{"formula": "180° ferroelectric domain wall lying in the (31-40) plane of wurtzite SiC", "case": "kinked IDB*, kink spacing 3½ cells, migrating by kink motion, +2% biaxial strain perpendicular to the polar axis", "xc": "LDA on r2SCAN+rVV10 geometries", "remark": "not checked against measurements", "DW energy [mJ/m²]": 489.7, "domain-wall sideways-motion barrier per unit area (entire wall advancing one step) [mJ/m²]": 243.8}
{"formula": "180° ferroelectric domain wall lying in the (10-10) plane of wurtzite GaN", "case": "zigzag polarity-inversion boundary (IDB*), -4% strain along both axes perpendicular to the polar axis", "xc": "LDA on r2SCAN+rVV10 geometries", "remark": "not checked against measurements", "DW energy [mJ/m²]": 434.3, "domain-wall sideways-motion barrier per unit area (entire wall advancing one step) [mJ/m²]": 818.4}
{"formula": "180° ferroelectric domain wall lying in the (21-30) plane of wurtzite CuBr", "case": "kinked IDB*, kink spacing 2½ cells, migrating by kink motion, +3% biaxial strain perpendicular to the polar axis", "xc": "LDA on r2SCAN+rVV10 geometries", "remark": "not checked against measurements", "DW energy [mJ/m²]": 25.9, "domain-wall sideways-motion barrier per unit area (entire wall advancing one step) [mJ/m²]": 39.6}
{"formula": "the 180° domain wall on (100) in polar orthorhombic (Pca21) HfO2", "case": "with the tetragonal pattern kept and the polar layers shifted by half a cell, strained across the polar axis by 0% along a and -3% along b", "xc": "PBEsol", "remark": "not checked against measurements", "DW energy [mJ/m²]": 533.3, "Em of the whole wall for one step, with O retained in its cation tetrahedron [mJ/m²]": 7.0, "polarization jump across the domain wall, O kept within its cation tetrahedron [μC/cm²]": 119.1}
{"formula": "180-degree domain wall lying in (010) in ferroelectric Pca21 Hf0.944Ce0.056O2", "case": "tetragonal distortion of equal sign in both domains, polar layers at the same height, 1 random configuration, cell size 216 sites", "xc": "LDA on r2SCAN+rVV10 geometries", "remark": "not checked against measurements", "DW energy [mJ/m²]": 428, "mean barrier for the wall to move one step, held flat (with oxygen staying in its cation tetrahedron) [mJ/m²]": 55}
{"formula": "the 180° domain wall on (10-10) in wurtzite BeO", "case": "the zigzag inversion boundary IDB*, at +2% biaxial strain across the polar axis", "xc": "r2SCAN+rVV10", "remark": "not checked against measurements", "DW energy [mJ/m²]": 210.9, "domain-wall sideways-motion barrier per unit area (entire wall advancing one step) [mJ/m²]": 460.3, "threshold field for barrier-free displacement of the whole domain wall at 0 K [MV/cm]": 32, "polarization change across the domain wall [μC/cm²]": 237.6}
{"formula": "180° ferroelectric domain wall lying in the (21-30) plane of wurtzite ZnO", "case": "kinked IDB*, kink spacing 2½ cells, migrating by kink motion, -3% biaxial strain perpendicular to the polar axis", "xc": "r2SCAN", "remark": "not checked against measurements", "DW energy [mJ/m²]": 229.3, "domain-wall sideways-motion barrier per unit area (entire wall advancing one step) [mJ/m²]": 129.5, "polarization change across the domain wall [μC/cm²]": 196.0}
{"formula": "the 180° domain wall on (10-10) in wurtzite Ga0.750La0.250N", "case": "the zigzag inversion boundary IDB*, one random arrangement of 216 sites", "xc": "r2SCAN+rVV10", "remark": "not checked against measurements; the walls aren't all flat", "DW energy [mJ/m²]": 104, "average barrier to domain-wall displacement by one step with the wall constrained to stay planar [mJ/m²]": 412}
{"formula": "the 180° domain wall on (11-20) in wurtzite BN", "case": "the armchair inversion boundary, at +2% biaxial strain across the polar axis", "xc": "LDA on r2SCAN+rVV10 geometries", "remark": "not checked against measurements", "DW energy [mJ/m²]": 906.2, "domain-wall sideways-motion barrier per unit area (entire wall advancing one step) [mJ/m²]": 953.9}
{"formula": "180-degree domain wall lying in (010) in ferroelectric Pca21 Hf0.821Ti0.179O2", "case": "phase flip of the tetragonal pattern, polar layers coincident across the wall, Pbca-like local stacking, a single random decoration of 168 lattice sites", "xc": "LDA on r2SCAN+rVV10 geometries", "remark": "not checked against measurements", "DW energy [mJ/m²]": -21, "mean barrier for the wall to move one step, held flat (with oxygen crossing the cation plane) [mJ/m²]": 217}
{"formula": "head-to-tail 90° domain wall on the (011) plane in Pca21 Hf0.75Zr0.25O2", "case": "a twin that exchanges b and c, by the operation (a,c,-b), cations ordered with one Zr in each 12-atom cell", "xc": "LDA on r2SCAN+rVV10 geometries", "remark": "not checked against measurements; the cell's two walls differ", "DW energy [mJ/m²]": 583.7, "Em of the whole wall for one step, with O retained in its cation tetrahedron [mJ/m²]": 132.0}
{"formula": "180° ferroelectric domain wall lying in the (21-30) plane of wurtzite Al0.546Sc0.454N", "case": "IDB* model, kink interval 2½ cells, step mechanism: kink motion, random configurations: 1, sites: 216", "xc": "PBEsol on r2SCAN+rVV10 geometries", "remark": "not checked against measurements", "DW energy [mJ/m²]": 179}
{"formula": "the 180° domain wall on (110) in tetragonal BaTiO3", "case": "at -1% biaxial strain across the polar axis", "xc": "PBEsol", "remark": "not checked against measurements", "DW energy [mJ/m²]": 17.5, "domain-wall sideways-motion barrier per unit area (entire wall advancing one step) [mJ/m²]": 33.6, "polarization change across the domain wall [μC/cm²]": 80.4}
{"formula": "180° ferroelectric domain wall lying in the (11-20) plane of wurtzite Al0.875La0.125N", "case": "a-plane (armchair) inversion domain boundary, one random occupation of 240 lattice sites", "xc": "LDA on r2SCAN+rVV10 geometries", "remark": "not checked against measurements", "DW energy [mJ/m²]": 265, "average barrier to domain-wall displacement by one step with the wall constrained to stay planar [mJ/m²]": 248}
{"formula": "the 180° domain wall on (11-20) in wurtzite ZnS", "case": "the armchair inversion boundary, at +2% biaxial strain across the polar axis", "xc": "PBEsol", "remark": "not checked against measurements", "DW energy [mJ/m²]": 153.1, "domain-wall sideways-motion barrier per unit area (entire wall advancing one step) [mJ/m²]": 121.4, "polarization change across the domain wall [μC/cm²]": 122.8}
{"formula": "the 180° domain wall on (110) in polar orthorhombic (Pca21) ZrO2", "case": "a twin that exchanges a and b, by the operation (b,-a,-c)", "xc": "PBEsol", "remark": "not checked against measurements; the cell's two walls differ", "DW energy [mJ/m²]": 476.9, "Em of the whole wall for one step, with O retained in its cation tetrahedron [mJ/m²]": 42.7}